First-principles data

amorphous InGaZnO4, O atom (bonded to 1 In and 2 Zn; 3.72 Å from the defect) at an O vacancy holding two H (charge 0; as two H on metals; the missing O was bonded to 2 In, 1 Ga and 1 Zn; nearest metals In at 2.1 Å, Zn at 2.2 Å, Ga at 2.3 Å, In at 2.6 Å and Zn at 3.0 Å); r2SCAN (remark: such values missed their lab check; a learned potential made the glass); C_Q(¹⁷O) 2.96 MHz; quadrupolar asymmetry parameter ηQ 0.50
Ga2O3 in the amorphous phase, O atom (bonded to 3 Ga; 3.45 Å from the defect) (the lower in coupling of 2 such) at an O vacancy holding one H (charge -1; as H on metal; the missing O was bonded to 4 Ga; nearest metals Ga at 1.2 Å, Ga at 1.5 Å, Ga at 3.2 Å, Ga at 3.4 Å and Ga at 3.4 Å); r2SCAN (remark: such values missed their lab check; a learned potential made the glass; metals trap two of the electrons, and in HSE06 such forms are almost never as stable as charge +1); C_Q(¹⁷O) 4.27 MHz; quadrupolar asymmetry parameter ηQ 0.62
a-InZnO (In:Zn = 1:3), O atom (bonded to 2 In and 2 Zn; 2.86 Å from the defect) at an O vacancy (charge +2; the missing O was bonded to 2 In and 1 Zn; nearest metals In at 2.3 Å, Zn at 2.3 Å, In at 2.7 Å, Zn at 2.8 Å and Zn at 2.9 Å); r2SCAN (remark: such values missed their lab check; a learned potential made the glass; the sign means little, as η is near 1); C_Q(¹⁷O) -2.40 MHz; quadrupolar asymmetry parameter ηQ 0.90
In-Ga-Zn oxide (amorphous, 2:1:2 metal atomic ratio), O atom (bonded to 3 In and 1 Zn at 2.07 to 2.18 Å), quenched sample no. 4, free of defects; HSE06 on r2SCAN geometries (remark: such values missed their lab check; a learned potential made the glass); C_Q(¹⁷O) 1.83 MHz
amorphous In-Ga-Zn oxide (In:Ga:Zn = 1:3:2), O atom (bonded to 1 In and 3 Zn; 2.67 Å from the defect) at interstitial H (charge -1; as H on metal; nearest metals Zn at 1.8 Å, In at 1.9 Å, Ga at 2.7 Å, In at 3.2 Å and Ga at 3.2 Å); HSE06 on r2SCAN geometries (remark: such values missed their lab check; a learned potential made the glass; usually not the lowest form at this charge); C_Q(¹⁷O) -2.60 MHz
In-Ga-Zn oxide (amorphous, 1:3:6 metal atomic ratio), O atom (bonded to 2 Ga and 1 Zn; 3.42 Å from the defect) at an O vacancy (charge 0; the missing O was bonded to 1 Ga and 3 Zn; nearest metals Zn at 1.5 Å, Zn at 1.6 Å, Zn at 1.9 Å, Ga at 2.6 Å and Zn at 3.1 Å); LAK on r2SCAN geometries (remark: such values missed their lab check; a learned potential made the glass; includes a lasting rearrangement of the glass); C_Q(¹⁷O) -4.34 MHz
In-Ga-Zn oxide (amorphous, 10:1:1 metal atomic ratio), O atom (bonded to 4 In at 2.08 to 2.37 Å), quenched sample no. 3, free of defects; r2SCAN with semicore states (remark: such values missed their lab check; a learned potential made the glass; the sign means little, as η is near 1); C_Q(¹⁷O) 2.66 MHz
In-Ga-Zn oxide (amorphous, 2:1:3 metal atomic ratio), O atom (bonded to 3 In and 1 Zn; to 2 In and 2 Zn without the defect; 3.05 Å from the defect) at interstitial H (charge +1; as a hydroxyl; nearest metals Zn at 2.5 Å, In at 2.7 Å, In at 2.7 Å, In at 2.7 Å and Zn at 2.9 Å); LAK on r2SCAN geometries (remark: such values missed their lab check; a learned potential made the glass; includes a lasting rearrangement of the glass); C_Q(¹⁷O) 1.79 MHz
In-Ga-Zn oxide (amorphous, 3:1:2 metal atomic ratio), O atom (bonded to 1 In, 1 Ga and 2 Zn; 3.18 Å from the defect) at interstitial H (charge -1; as H on metal; nearest metals In at 1.8 Å, Ga at 2.2 Å, Zn at 2.3 Å, In at 3.1 Å and In at 3.3 Å); HSE06 on r2SCAN geometries (remark: such values missed their lab check; a learned potential made the glass; usually not the lowest form at this charge); C_Q(¹⁷O) 2.60 MHz
In-Ga-Zn oxide (amorphous, 4:2:3 metal atomic ratio), O atom (bonded to 1 In, 1 Ga and 1 Zn; 3.68 Å from the defect) at an O vacancy (charge +2; the missing O was bonded to 2 In and 2 Zn; nearest metals Zn at 2.3 Å, In at 2.5 Å, Zn at 2.6 Å, In at 3.1 Å and In at 3.3 Å); HSE06 on r2SCAN geometries (remark: such values missed their lab check; a learned potential made the glass); C_Q(¹⁷O) 5.13 MHz
amorphous In-Ga oxide (In:Ga = 1:2), O atom (bonded to 2 In and 1 Ga; 2.34 Å from the defect) at interstitial H (charge -1; as a hydroxyl; nearest metals In at 2.4 Å, In at 2.7 Å, In at 2.7 Å, In at 2.8 Å and In at 3.0 Å); r2SCAN (remark: such values missed their lab check; a learned potential made the glass; it may ionize in a larger cell; metals trap two of the electrons, and in HSE06 such forms are almost never as stable as charge +1; includes a lasting rearrangement of the glass); C_Q(¹⁷O) 6.30 MHz; quadrupolar asymmetry parameter ηQ 0.12
a-InGaO (In:Ga = 1:1), O atom (bonded to 1 In and 2 Ga; 2.78 Å from the defect) at an O vacancy holding two H (charge 0; as two H on metals; the missing O was bonded to 2 In and 1 Ga; nearest metals Ga at 1.9 Å, In at 2.1 Å, In at 2.2 Å, Ga at 3.6 Å and In at 3.7 Å); r2SCAN (remark: such values missed their lab check; a learned potential made the glass); C_Q(¹⁷O) 5.12 MHz; quadrupolar asymmetry parameter ηQ 0.23
In2O3 in the amorphous phase, O atom (bonded to 3 In; 3.85 Å from the defect) at an O vacancy (charge 0; the missing O was bonded to 4 In; nearest metals In at 1.8 Å, In at 2.0 Å, In at 2.6 Å, In at 3.0 Å and In at 3.7 Å); r2SCAN (remark: such values missed their lab check; a learned potential made the glass; it may ionize in a larger cell); C_Q(¹⁷O) 4.98 MHz; quadrupolar asymmetry parameter ηQ 0.66
In-Ga-Zn oxide (amorphous, 2:1:1 metal atomic ratio), O atom (bonded to 1 In, 1 Ga and 1 Zn; 2.59 Å from the defect) at interstitial H (charge -1; as H on metal; nearest metals In at 1.7 Å, In at 2.1 Å, Zn at 2.5 Å, In at 3.2 Å and In at 3.4 Å); LAK on r2SCAN geometries (remark: such values missed their lab check; a learned potential made the glass; usually not the lowest form at this charge; includes a lasting rearrangement of the glass); C_Q(¹⁷O) 3.15 MHz
a-GaZnO (Ga:Zn = 1:2), O atom (bonded to 1 Ga and 2 Zn; to 1 Ga and 3 Zn without the defect; 3.48 Å from the defect) at an O vacancy (charge +2; the missing O was bonded to 1 Ga and 2 Zn; nearest metals Zn at 2.5 Å, Zn at 2.5 Å, Ga at 2.9 Å, Ga at 3.1 Å and Ga at 3.4 Å); r2SCAN (remark: such values missed their lab check; a learned potential made the glass; includes a lasting rearrangement of the glass); C_Q(¹⁷O) 3.29 MHz; quadrupolar asymmetry parameter ηQ 0.76
amorphous In-Ga-Zn oxide (In:Ga:Zn = 1:1:4), O atom (bonded to 1 In and 3 Zn; 3.44 Å from the defect) at interstitial H (charge +1; as a hydroxyl; nearest metals Zn at 2.5 Å, Zn at 2.5 Å, Zn at 2.6 Å, Zn at 2.7 Å and Ga at 3.2 Å); r2SCAN (remark: such values missed their lab check; a learned potential made the glass; the sign means little, as η is near 1); C_Q(¹⁷O) 2.66 MHz; quadrupolar asymmetry parameter ηQ 0.98
amorphous In-Ga-Zn oxide (In:Ga:Zn = 5:1:6), O atom (bonded to 1 In and 2 Zn; 3.56 Å from the defect) at an O vacancy (charge 0; the missing O was bonded to 2 In and 1 Ga; nearest metals Ga at 1.5 Å, In at 1.8 Å, Zn at 3.2 Å, In at 3.3 Å and Zn at 3.4 Å); r2SCAN (remark: such values missed their lab check; a learned potential made the glass; includes a lasting rearrangement of the glass); C_Q(¹⁷O) 4.03 MHz; quadrupolar asymmetry parameter ηQ 0.20
a-GaZnO (Ga:Zn = 5:1), O atom (bonded to 3 Ga; 3.54 Å from the defect) at an O vacancy (charge 0; the missing O was bonded to 2 Ga and 2 Zn; nearest metals Ga at 1.5 Å, Ga at 1.7 Å, Zn at 2.5 Å, Zn at 2.6 Å and Ga at 3.3 Å); r2SCAN (remark: such values missed their lab check; a learned potential made the glass); C_Q(¹⁷O) 5.14 MHz; quadrupolar asymmetry parameter ηQ 0.22
In-Ga-Zn oxide (amorphous, 4:1:1 metal atomic ratio), O atom (bonded to 3 In and 1 Zn; 2.72 Å from the defect) at interstitial H (charge +1; as a hydroxyl; nearest metals In at 2.7 Å, Ga at 2.7 Å, In at 2.7 Å, In at 2.8 Å and In at 2.9 Å); r2SCAN (remark: such values missed their lab check; a learned potential made the glass); C_Q(¹⁷O) 1.10 MHz; quadrupolar asymmetry parameter ηQ 0.17
a-GaZnO (Ga:Zn = 2:1), O atom (bonded to 1 Ga and 2 Zn at 1.82 to 1.97 Å), quenched sample no. 1, free of defects; r2SCAN with semicore states (remark: such values missed their lab check; a learned potential made the glass; the sign means little, as η is near 1); C_Q(¹⁷O) -3.61 MHz
a-InZnO (In:Zn = 1:1), O atom (bonded to 1 In and 2 Zn; 3.48 Å from the defect) at an O vacancy (charge +2; the missing O was bonded to 1 In and 3 Zn; nearest metals Zn at 2.0 Å, Zn at 2.2 Å, Zn at 2.5 Å, In at 2.6 Å and Zn at 3.4 Å); r2SCAN (remark: such values missed their lab check; a learned potential made the glass); C_Q(¹⁷O) 3.57 MHz; quadrupolar asymmetry parameter ηQ 0.82
a-InZnO (In:Zn = 1:5), O atom (bonded to 3 Zn; 2.86 Å from the defect) at an O vacancy holding one H (charge +1; as H on metal; the missing O was bonded to 4 Zn; nearest metals Zn at 2.0 Å, Zn at 2.1 Å, Zn at 2.2 Å, Zn at 2.6 Å and Zn at 3.6 Å); LAK on r2SCAN geometries (remark: such values missed their lab check; a learned potential made the glass; includes a lasting rearrangement of the glass); C_Q(¹⁷O) 2.75 MHz